Formula & Space group & System & Theory & Remark & Formation energy [eV] \\
\hline
Sr4Pt3AuAs4 & Pmm2 & neutral Pt vacancy (site 2 of 3), 24-atom cell, from the pure elements & PBE & doubtful & 1.12 \\